1. KInS2 [No. 166], under biaxial strain of -0.75% in the (0001) plane: DFT (PBE) calculated energy gap 2.11 eV
2. La2PbHfO6 [No. 148]: DFT (PBE) cell parameter a 6.206 angstrom, lattice constant c 14.90 angstrom, theoretical density 7.615 g/cm^3, average distance from each atom to its closest neighbor 2.200 angstrom, shortest Pb–X distance (X in the first shell) 2.567 angstrom, d_max from Pb to its first coordination shell 2.567 angstrom